Simulation summary

Formula	Space group	Functional	Remark	Formation energy from the elements [eV per atom]
SrZnSi	I41md, #109	OFR2	doubtful: it includes the strain energy of another functional's geometry	-0.42
Ca2CuB	R3m, #160	r2SCAN	-	0.03
Cd3Pt4Hg	I4/mmm, #139	PBEsol	-	-0.26
RaAl2Br6	R3, #146	r2SCAN+D3(BJ)	-	-1.70